| crystal | symmetry | system | theory | remark | Al 2p core-level binding energy shift from the defect-free crystal [eV] |
|---|---|---|---|---|---|
| α-Al2O3 | R-3c | Sn on Al's site, charge -1, atom: Al with 6 O at 1.90 to 1.93 Å, 3.0 Å from the defect | PBEsol ΔSCF on r²SCAN geometries | such values missed their lab check, which had only other elements | -0.57 |